Q: What does PBE give for Sn2Cd2STe3 (Pmmm) (in the Ge2Sn2STe3 lattice)?
A: The electronic density of states near the Fermi level (within about 0.2 eV) is 0.206 states/eV per atom.